Calculations on orthorhombic AuIn3Ni2 in Cccm with PBEsol yield a computed electronic band gap of 0.00 eV.
With PBE, we obtain for rhombohedral Cu6Zn in R-3m (ε_biax = -1.5% in the (0001) plane) a computed electronic band gap of 0.00 eV.
With GW (G₀W₀@PBE), we obtain for sulvanite Cu3NbS4 a computed electronic band gap of 2.60 eV.
With HSE06, we obtain for cubic AsBa2LaO6 in Fm-3m a computed electronic band gap of 5.55 eV.
With PBE, we obtain for tetragonal HfO4Zr in P-4m2 (+1.6% strain along the [001] axis, no transverse cell relaxation) a computed electronic band gap of 4.29 eV.
Calculations on SrMgS2 in R-3m with r²SCAN yield a computed electronic band gap of 3.02 eV.
With HSE06@PBE, we obtain for RbPbI2Br in Pmmm (at 1.5 GPa, started as Pmmm) a computed electronic band gap of 2.47 eV.
Calculations on tetragonal perovskite BaO3Ti (ε_biax = +1.6% in the (100) plane) with HSEsol yield a computed electronic band gap of 3.23 eV. As measured, BaO3Ti (P4mm) has a band gap of 3.2 eV (undoped).
Calculations on monoclinic ISbTe in P2_1/c with PBE0@PBE yield a computed electronic band gap of 1.89 eV. Experimentally, ISbTe (phase not stated) has an optical gap of 1.25 eV (along c, light polarised E parallel to c).
With PBE+D3(BJ), we obtain for hexagonal KO3PZn4 in P-6m2 a computed electronic band gap of 0.49 eV.
Calculations on rhombohedral Li2NbO6Ta in R3 (at 2.5 GPa) with HSE06@PBE yield a computed electronic band gap of 5.96 eV.
Calculations on trigonal GeSi2 in P-3m1 with vdW-DF-C09 yield a computed electronic band gap of 0.37 eV.
Calculations on cubic Cu2Fe in Fm-3m with PBE yield a computed electronic band gap of 0.00 eV.
Calculations on rhombohedral GaIn3N4 in R3m with r²SCAN (remark: doubtful: so small a gap may close between the k-points) yield a computed electronic band gap of 0.04 eV.
With PBEsol, we obtain for cubic AgLi3 in Fm-3m (ε_biax = +2.4% in the (001) plane) a computed electronic band gap of 0.00 eV.
Calculations on monoclinic Ge2Ni3PdSi2 in Pm (+1.5% biaxial strain parallel to (010), zero out-of-plane strain) with PBE yield a computed electronic band gap of 0.00 eV.
Calculations on monoclinic Ga5InN6 in Cm with PBEsol yield a computed electronic band gap of 1.20 eV.
With PBE, we obtain for rhombohedral AlGa2InO6 in R3 a computed electronic band gap of 2.67 eV.
With PBE, we obtain for orthorhombic Co2Si2TiV in Pmc2_1 (-2.4% uniaxial strain parallel to [001]) a computed electronic band gap of 0.00 eV.
With HSEsol, we obtain for a sheet of WSe2 a computed electronic band gap of 2.27 eV.
With PBE0@PBE, we obtain for SnGeSi6 in P1 (P1 order with 56% unlike pairs) a computed electronic band gap of 1.51 eV.
With rev-vdW-DF2, we obtain for trigonal ClNPbZn in P3m1 a computed electronic band gap of 1.36 eV.
Calculations on cubic double perovskite O6Pb2SbSc (ε_biax = -1.5% in the (111) plane) with PBE (remark: doubtful: the cells may differ in a second way, such as a distortion that only some of them made, so their differences needn't come from the stated change) yield a computed electronic band gap of 2.80 eV.
Calculations on cubic F3Sc in Fm-3m with GW (G₀W₀@PBE) yield a computed electronic band gap of 6.10 eV.